Calculated properties

## oxidation of the Si-Si bond in the silicon cluster model Si(SiH3)2(OH)-SiH3 by H2O2 in aqueous solution, explicit solvation by 3 extra waters, 1 molar etchant, oxidation in more than one elementary step
ωB97M-V/SMD//B3LYP-D4 results
remark: this method missed its lab check; in ωB97M-V/SMD it lies below a neighboring minimum, so is no barrier from that side
G(TS1) − G(separated reactants) for Si–O bond formation with H transfer at 25 °C: 78.3 kJ mol⁻¹

## amorphous In-Ga-O with In:Ga = 1:1, Ga atom (neighbours O at 1.81, 1.82 and 1.86 Å; H at 1.58 Å; nearest metal Ga at 2.88 Å; 1.58 Å from the defect) at an O vacancy holding one H (charge -1; as H on metal; the missing O was bonded to 3 In and 1 Ga; nearest metals In at 2.0 Å, Ga at 2.1 Å, In at 2.2 Å, In at 2.4 Å and Ga at 3.2 Å)
HSE06 ΔSCF on r2SCAN geometries results
remark: not checked against measurements; a learned potential made the glass; it may ionize in a larger cell; metals trap two of the electrons, and in HSE06 such forms are almost never as stable as charge +1; without the cell's charged background, about 0.2 eV higher per unit of positive charge
Ga 2p chemical shift in binding energy, referenced to the average of all Ga sites in the defect-free film: -0.26 eV